Simulation summary

With DFT (r2SCAN), we obtain for intermetallic MnPt<sub>4</sub>Zn<sub>3</sub> (I4/mmm) a n(Mn 3d) per atom summed over filled states of 5.5, a normalized first moment of the occupied Mn 3d projected density of states about E<sub>F</sub> of -3.17 eV, a n(Pt 5d) per atom summed over filled states of 9.3, a normalized first moment of the occupied Pt 5d projected density of states about E<sub>F</sub> of -3.47 eV, a n(Zn 3d) per atom summed over filled states of 10 and a normalized first moment of the occupied Zn 3d projected density of states about E<sub>F</sub> of -7.43 eV.